Q: What does r²SCAN+rVV10 give for an isolated slab with 5 metal-atom layers built from bulk P21/c ZrO2 in the (111) orientation (double-sided HF adsorption, 1 per side per 49 Å² cell) (remark: not checked against measurements)?
A: The change from the bulk in the spacing between cation layers 1 and 2 (counted from the surface, mean of both faces) is 0.2 % and the change from the bulk in the spacing between cation layers 2 and 3 (counted from the surface, mean of both faces) is 0.4 %.

Q: What does r²SCAN+rVV10 give for InEt3 adsorbed on hydroxylated wurtzite ZnO(0001), with 5.6 bridging OH per nm² (coverage 0.92 × 10¹⁴ cm⁻², molecular state) (remark: the slab has an unscreened polarization field; at best metastable, as a reacted form is lower in r2SCAN+rVV10; a bond of the surface opens)?
A: The deformation energy of the surface is 0.59 eV, the deformation energy of the adsorbate is 0.31 eV, the interaction energy of the deformed adsorbate and surface is -2.73 eV and the nonlocal dispersion term of the adsorption energy is -0.65 eV.

Q: What does rev-vdW-DF2 give for H abstraction from CH3OH* by Me-amd* yielding CH3O* and HMe-amd* on the (0001) surface of ruthenium (HMe-amd: N,N'-dimethylacetamidine, Me-amd: N,N'-dimethylacetamidinate) (remark: not checked against measurements)?
A: The reaction energy (each species adsorbed separately) is -0.34 eV.

Q: What does HSE06 on r²SCAN+rVV10 geometries give for a free-standing (001) film of 6 cation layers cut from tetragonal (P42/nmc) Hf0.5Zr0.5O2 (indexed on a 3.6 × 3.6 × 5.2 Å cell, Hf and Zr in alternate planes, with 1 HCl taken up on each face per 26 Å² cell) (remark: not checked against measurements; the film left that phase as it relaxed, and what it became depends on the search)?
A: The excess energy per surface area (mean of both faces, relative to the crystal and free HCl at 0 K) is 0.105 J/m², the energy relative to the bulk monoclinic (P21/c) phase and free HCl at 0 K is 152.4 meV per cation and the energy change from the bare film (per HCl taken up, negative if favorable) is -1.909 eV.

Task: estimate the transition-state theory on rev-vdW-DF2//r²SCAN+rVV10 result for the reaction [C2F3O2]* + Mo(CO)6 → [C2F3O2]Mo(CO)5* + CO at a full inhibitor layer of CF3COOH (bound by CF3COOH + NH2* → C2O2F3* + NH3; 3.4 per nm²), less one molecule per cell, on amorphous Si3N4 with 4.3×10¹⁴ cm⁻² NH2 and 4.3×10¹⁴ cm⁻² NH (surface cell area 1.16 nm², p = 10 Pa) (remark: not checked against measurements; its edge-sharing tetrahedra may be unusually reactive; one patch of a glass that a learned potential made; the slab has a lower form; with estimated vibrations).
Answer: Arrhenius activation energy of the reaction from the adsorbed state (250 °C) 1.49 eV, log10 of the rate constant of the reaction from the adsorbed state in s⁻¹ (250 °C) -1.5, log10 of the reverse rate constant in s⁻¹ (250 °C) 8.1 and log10 of the reaction probability per collision (250 °C) -13.9

Task: estimate the HSE06 result for a C vacancy adjacent to an As-for-Si substitution (VC–AsSi) in 4H-silicon carbide (hk configuration, Si(h) and C(k) sites, total magnetic moment 1 μ_B for q = 0 and 0 μ_B for q = -1) (remark: such values missed their lab check).
Answer: relaxation energy (charge 0, from the geometry of charge -1) 0.54 eV, Huang Rhys factor (charge 0, from the geometry of charge -1) 16, effective phonon energy (charge 0, along the 0/-1 configuration coordinate) 28 meV, relaxation energy (charge -1, from the geometry of charge 0) 0.52 eV, Huang Rhys factor (charge -1, from the geometry of charge 0) 13 and effective phonon energy (charge -1, along the 0/-1 configuration coordinate) 37 meV

Q: What does LAK on r²SCAN geometries give for an O atom (bonded to 1 In, 2 Ga and 1 Zn; 3.84 Å from the defect) at interstitial H (charge -1; as a hydroxyl; nearest metals Ga at 2.5 Å, Zn at 2.7 Å, In at 2.8 Å, In at 3.1 Å and In at 3.1 Å) in InGaZnO4 (amorphous, low density, 4.75 g/cm³) (remark: such values missed their lab check; a learned potential made the glass; metals trap two of the electrons, and in HSE06 such forms are almost never as stable as charge +1; includes a lasting rearrangement of the glass)?
A: The quadrupole coupling C_Q of ¹⁷O is -3.25 MHz.

Q: What does r²SCAN give for wurtzite GaN ((0001) film at +1% biaxial strain, lowest unconstrained path found for polarization reversal in 48 formula units) (remark: not checked against measurements)?
A: The switching barrier is 115.4 meV per formula unit.

Task: estimate the transition-state theory on optB88-vdW//r²SCAN+rVV10 result for the reaction O-H* + Hf(MeCp)2Me(OMe) → O-Hf(MeCp)2(OMe)* + CH4 (Hf(MeCp)2Me(OMe) = methoxo(methyl)bis(methylcyclopentadienyl)hafnium) at a full inhibitor layer of trimethoxy(propyl)silane (bound by Si(nPr)(OMe)3 + H* → SiC5H13O2* + CH4O; 2.8 per nm²) on non-crystalline SiO2 with 4.1 surface OH groups per square nanometer (surface cell area 1.45 nm², p = 10 Pa) (remark: not checked against measurements; a structure isn't fully relaxed; from a constrained structure, not a true saddle; one patch of a glass that a learned potential made; the slab has a lower form; with estimated vibrations).
Answer: log10 of the rate constant of the reaction from the adsorbed state in s⁻¹ (250 °C) -29.1

Q: What does ωB97M-V//ωB97X-D3(BJ) give for formation of the AlH⁻ product ion from gas-phase AlH(NH2)⁻ by NH2 loss (remark: not checked against measurements)?
A: The dissociation energy at 0 K is 3.89 eV.

Q: What does r²SCAN give for a substitutional Ca atom (CaC) in cubic diamond (carbon) (remark: this charge state isn't settled)?
A: The distance from the Ca atom to its nearest neighbour, C (charge 0) is 1.82 Å and the displacement of the Ca atom from the lattice site (charge 0) is 0.47 Å.

Task: estimate the HSE06 result for Pca21-phase ZrO2 doped with 6.25% La and 3.12% Ge (cation-site basis) and containing 1.56% compensating O vacancies (O-site basis) (0 GPa, Zr29La2GeO63 quasirandom supercell, single configuration, single domain, 1-axis on the long axis, 3-axis on the polarization vector as defined from cubic fluorite) (remark: not checked against measurements; the polar phase is strongly distorted).
Answer: piezoelectric constant e33 -1.06 C/m², piezoelectric constant e31 -1.42 C/m², piezoelectric constant e32 -1.48 C/m², piezoelectric constant e15 0.31 C/m² and piezoelectric constant e24 0.50 C/m²

Q: What does HSE06 ΔSCF on r²SCAN+rVV10 geometries give for a surface Hf atom (bonded to 7 O; 1.8 Å below the adsorbate-free surface's top heavy atom) beside reacted HCOOH (split into CHO2 (on Hf) and H (on O)) on (-111)-oriented monoclinic HfO2 after surface hydroxylation (2.3 × 10¹⁴ terminal and 2.3 × 10¹⁴ bridging OH groups/cm²) (at a coverage of 0.76/nm²) (remark: its lab check passed, but had no case like this; other products may be lower; less sure for a transition metal in a compound)?
A: The core-level Hf 4f7/2 binding-energy shift (relative to the substrate's own line) is 0.20 eV.

Q: What does ωB97X-D3(BJ) give for gaseous MgBr(NH2)⁻ (doublet, anion of: amidobromomagnesium)?
A: The zero-point energy is 0.664 eV, the lowest harmonic wavenumber is 108 cm-1 and the highest harmonic wavenumber is 3638 cm-1.

Task: estimate the RPBE//rev-vdW-DF2 result for the reaction Ti(CH3CH(CH3)O)2(NH2)* + H* → Ti(CH3CH(CH3)O)(NH2)* + CH3CH(CH3)OH* on N/Ti-terminated TiN(100) (remark: this method puts whole depositions too far uphill).
Answer: reaction energy (each species adsorbed separately) 0.95 eV

Q: What does transition-state theory on ωB97M-V//r²SCAN+rVV10 give for the reaction O-H* + HfI4 → O-HfI3* + HI on non-crystalline TiO2 with 4.1 surface OH groups per square nanometer (surface cell area 1.46 nm², p = 10 Pa) (remark: not checked against measurements; one patch of a glass that a learned potential made)?
A: The Arrhenius activation energy of desorption of the gaseous product (250 °C) is 0.46 eV and the log10 of the rate constant of desorption of the gaseous product in s⁻¹ (250 °C) is 10.8.

Q: What does harmonic transition-state theory on optB88-vdW//rev-vdW-DF2 give for Cl atom transfer from adsorbed SiCl4 to the Si-terminated (112) surface of tetragonal MoSi2, leaving SiCl3* (remark: the same calculation in rev-vdW-DF2 missed its lab check on barriers)?
A: The log10 of the forward rate constant in s⁻¹ (200 °C) is 3.4, the log10 of the forward rate constant in s⁻¹ (300 °C) is 5.0, the log10 of the forward rate constant in s⁻¹ (400 °C) is 6.1, the log10 of the backward rate constant in s⁻¹ (300 °C, per site at unit coverages) is -7.9 and the log10 of the reaction probability per collision from the gas (300 °C) is -6.6.

Q: What does r²SCAN+rVV10 give for Ti_Mo defect in a free-standing 2H-MoTe2 monolayer (remark: such values missed their lab check)?
A: The transition level above valence band (+1/0) is -0.12 eV, the transition level below conduction band (+1/0) is 1.29 eV, the transition level relative to the vacuum level (+1/0) is -5.19 eV, the transition level above valence band (0/-1) is 0.49 eV, the transition level below conduction band (0/-1) is 0.69 eV and the transition level relative to the vacuum level (0/-1) is -4.59 eV.

Q: What does PBEsol with a finer k-mesh on r²SCAN+rVV10 geometries give for a parallel-plate capacitor of wurtzite-type ZnO(0001) with both Pt(111) plates grounded (idealized single-domain stack with sharp interfaces, film of 8 cation planes, its in-plane lattice imposed on cubic close-packed Pt) (remark: the same calculation in HSE06 missed its lab check; carriers spilled into the film in r2SCAN+rVV10, so barriers and fields reflect a pinned band edge, not the interface)?
A: The electron barrier (interface that the polarization points away from) is -0.38 eV, the electron barrier (interface that the polarization points toward) is 0.19 eV, the hole barrier (interface that the polarization points away from) is 1.09 eV and the hole barrier (interface that the polarization points toward) is 0.51 eV.

Task: estimate the PBEsol result for Sc on W's site in W (space group Im-3m) (remark: this method missed its lab check).
Answer: relaxation volume 2.1 Å³, slope of the formation energy with tensile biaxial strain in the (110) plane -48 meV/% and slope of the formation energy with tensile strain under uniaxial stress along [100] -18 meV/%

Task: estimate the PBEsol (partly with r²SCAN force constants) + T-matrix and Boltzmann transport result for a Zn-for-Ga substitution (ZnGa) in monoclinic gallium oxide (tetrahedral Ga site, -1 charge state, free-carrier scattering neglected, directionally averaged) (remark: the same calculation in r2SCAN missed its lab check on dopants that give free carriers; the defect's scattering is probably a little low).
Answer: threshold defect concentration (lowering the lattice thermal conductivity at 300 K by 10%) 2.2e+20 cm⁻³

Task: estimate the B3LYP-D4/C-PCM result for the intermediate in the aqueous cleavage of the Ge-Ge bond of GeH(SiH3)2-GeH3 (a cluster model of SiGe) by F⁻ (3 further explicit waters, etchant at 1 mol/L, direct path with no adduct; at this point: with the bond broken and a new group on the center).
Answer: Ge-Ge distance (bond to the leaving group) 4.323 Å

Q: What does HSE06 on r²SCAN geometries give for an O atom (bonded to 3 In at 2.02 to 2.27 Å) in amorphous In-Zn-O with In:Zn = 1:1 (pristine structure from quench run 2) (remark: such values missed their lab check; a learned potential made the glass)?
A: The quadrupole coupling C_Q of ¹⁷O is 6.36 MHz.

Q: What does PBE0-D3(BJ)/SMD//B3LYP-D4 with 12 explicit outer waters give for the aqueous equilibrium [Cu(H2O)4]⁺ + S2O3²⁻ ⇌ [Cu(S2O3)(H2O)3]⁻ + H2O (ligand, in any protonation state: thiosulfate) (remark: the same calculation in ωB97M-V/SMD missed its lab check; the method's mean absolute error on like measurements is 2.2 log units)?
A: The log10 of the binding constant at 25 °C is 12.8.

Task: estimate the LAK + Landauer transport result for W occupying Ti sites at the (011) twin plane in C54 TiSi2 (0.88 solute atoms per square nanometre, a-axis shortest, c-axis longest) (remark: the same calculation in r2SCAN missed its lab check on pure metals' clean boundaries; the solute hardly binds there; the solute's site lies off the boundary plane; may not be converged).
Answer: specific resistance added to the clean boundary's 0.136 fΩ m², specific resistance 0.950 fΩ m², mean electron reflection probability 36.9 % and Landauer conductance per area 0.3884 ×10¹⁵ S/m²

Task: estimate the ωB97M-V//ωB97X-D3(BJ) result for the dissociative attachment process e + AsFBr2 → F + AsBr2⁻ in the gas phase (remark: not checked against measurements; a ground state's spin is unsure).
Answer: thermochemical threshold energy at 0 K 2.51 eV

Task: estimate the HSE06-D3(BJ)//r²SCAN+rVV10 with a ωB97M-V cluster correction result for the etch step (*Si)2(*SiH)SiF + HF(g) → (*Si)(*SiH)SiF2 + *SiH (HF breaking the Si-Si back bond; biaxially strained by +2%) on Si(100)(2×1) with two H atoms per dimer (one on each Si) (simulation cell of 1.23 nm²) (remark: r2SCAN+rVV10 missed its lab check on barriers).
Answer: activation barrier (from the adsorbed state) 1.71 eV, transition-state energy (relative to the separated reactants) 1.36 eV and reverse barrier 2.32 eV

Q: What does r²SCAN+rVV10 give for wurtzite GaN with 25% Sr and 25% Hf on the cation sublattice (unstressed single-domain crystal, disorder represented by a single Ga24Sr12Hf12N48 quasirandom cell) (remark: this method missed its lab check)?
A: The piezoelectric constant d33,f of a clamped film (along c) is 12.35 pm/V.

Q: What does r²SCAN give for an isolated [111] nanowire with a diameter of 2.1 nm, made of Al (aluminum) (space group Fm-3m) (151 atoms/cell, 300 K, I ∥ wire axis) (remark: not checked against measurements; the k-mesh may miscount a channel)?
A: The ballistic conductance is 29.9 G₀, the ballistic conductance per cross-sectional area is 0.667 ×10¹⁵ S/m², the ratio to the bulk's ballistic conductance per area is 0.475 and the ratio to the bulk's conductivity (at the same constant relaxation time) is 0.253.

Q: What does B2GP-PLYP-D3(BJ)//ωB97X-D3(BJ) give for the gas-phase dissociation GaBr3(NHMe2) → GaBr3 + HNMe2 (remark: not checked against measurements)?
A: The bond dissociation energy at 0 K is 1.61 eV.

Task: estimate the a collision-limit estimate on CCSD(T)//PBE0-D3(BJ) result for the gas-phase reaction Ta(allyl)Cl4 → TaCl4 + allyl (remark: not checked against measurements; the program warned about an electronic state).
Answer: log10 of an upper bound on the high-pressure rate constant in s⁻¹ (200 °C) -1.4, log10 of an upper bound on the high-pressure rate constant in s⁻¹ (300 °C) 2.2 and log10 of an upper bound on the high-pressure rate constant in s⁻¹ (400 °C) 4.6

Q: What does a mean-field microkinetic model on rev-vdW-DF2 (worse than guessing on published processes) give for RuAl-on-RuAl(100) thermal ALD (Al-terminated starting surface, RuF5 pulse, then Al(CH3)3 pulse, then H2 pulse) (doses: 10 Pa for 2 s then 100 Pa for 10 s then 100 Pa for 10 s, with 5 s purges) (remark: this model missed its lab check; saturation is unsure, as dense layers rebuild the surface; by-products leave only because the model's crowding weakens their binding; growth, off the film's composition, with solid C favoured; the amount may depend on the film's assumed reach; the co-reactant alone keeps depositing its own metal; the outcome rests on a by-product's vapour pressure, which is very unsure; the cycles swing, perhaps falsely, and their mean is taken)?
A: The net Al growth per cycle (400 °C) is 5.8 atoms/nm² and the net Ru growth per cycle (400 °C) is 2.2 atoms/nm².